molybdenum in Im-3m, no. 229, (100) cleavage through a layer of interstitial N, N areal density 2.52 nm⁻², i.e. 1 per 4 in-plane primitive cells, uncharged cell, interlayer spacing 1.58 Å at the cut by RPBE on rescaled r²SCAN geometries (remark: not checked against measurements; may be of another magnetic state) -> E_seg per N atom (bulk → relaxed cleavage surface, negative values weaken cohesion) -2.69 eV, relative change in relaxed work of separation with respect to the pure crystal -17.9 %, energy per unit cross-sectional area to cleave into two relaxed surfaces 4.89 J/m²